Computed values

When Fm-3m Au (111)/Fm-3m Rb2Se (111) is calculated with r²SCAN+rVV10, the shortest distance across the interface is 3.43 Å and the interfacial dipole is 2.37 eV.